First-principles data

| Crystal | Symmetry | Case | Method | Result |
|---|---|---|---|---|
| cubic Ba2IrO6 | Fm-3m | - | r2SCAN | cell parameter a 8.171 Å; D_calc 6.853 g cm⁻³; avg. NN distance r_NN 2.094 Å; shortest interatomic contact 1.865 Å |
| orthorhombic Ag2Ga5Mg | Pbam | Si_Ga center (site 2 of 3), sublattice concentration 1/20 | PBEsol | cell parameter a 5.500 Å; unit cell dimension b 12.89 Å; unit-cell edge length c 3.920 Å; ⟨d⟩ from the doped site to its 12 NNs 2.888 Å; ΔV/V (per-atom volumes) -0.426 % |